Formula, Case, Method, Remark, Transition level below conduction band (+2/0) [eV], "Transition level below conduction band (+2/0, after any downhill hop at each charge) [eV]", "Transition level below conduction band (+2/0, with both charges kept at one site) [eV]"
an O vacancy in amorphous InGaZnO4 of low density (5.53 g/cm³), mean over sites, DD-PBE0, "a learned potential made the glass; not checked against measurements; some of its traps are shallow in r2SCAN, and may ionise in a larger cell", 0.54, 0.43, 0.63